Computed values

| Compound | Space group | Case | Method | Computed VBM–CBM gap [eV] |
|---|---|---|---|---|
| Rb2LiAlF6(11-20) slab | P-3m1 | 5.9 Å film | sX-LDA | 8.02 |
| BaN6(010) slab | P21/m | 10.8 Å film | LDA | 3.81 |